ωB97M-V//PBE0-D3(BJ) gives the gas-phase reaction SiH3(SiMe3) → SiH2 + SiHMe3 an enthalpy of reaction at 298 K of 214.1 kJ mol⁻¹, a G(products) − G(reactants) at 298 K and 1 bar of 170 kJ mol⁻¹, a G(products) − G(reactants) at 500 K and 1 bar of 140 kJ mol⁻¹ and a G(products) − G(reactants) at 700 K and 1 bar of 110 kJ mol⁻¹.